Ti2MgCaP4 (P4/mmm, #123) by GGA-PBEsol → computed bandgap 0.0 eV
AuBaAs (P6_3/mmc, #194), at the lattice parameters of BaAgAs by GGA-PBEsol → computed bandgap 0.0 eV
Al5InN6 (Cm, #8), +1.2% (100) biaxial strain by vdW-DF-cx → computed bandgap 2.8 eV
HgSrAsBr (Pmm2, #25) by GGA-PBEsol → computed bandgap 0.0 eV
α-germanium nitride by HSE06@PBE → computed bandgap 3.7 eV
Pd2AgGe (Fm-3m, #225) by GGA-PBE → computed bandgap 0.0 eV
VTaO5 (P2_1/m, #11) by B3LYP → computed bandgap 3.3 eV
Ba5Cl2Br8 (P4/n) by GGA-PBEsol → computed bandgap 4.3 eV